r2SCAN run on AgBS₂ (space group I4̄2d, tetragonal) finished: theoretical density = 4.70 g/cc, energy relative to the most stable decomposition products = 44 meV per atom, cohesive energy = 4.07 eV per atom
r2SCAN run on GdGaO2 (space group P21) finished: mean atomic volume = 14.9 Å^3/atom
r2SCAN+U run on AgTiO₂ (space group Cmc2₁, orthorhombic) finished: mean atomic volume = 12.6 Å^3/atom
r2SCAN run on Nb₅Co₄Ge (space group P1, triclinic) finished: theoretical density = 8.73 g/cc, energy relative to the most stable decomposition products = 116 meV per atom, cohesive energy = 5.62 eV per atom, density of states at the Fermi level = 0.61 per eV per atom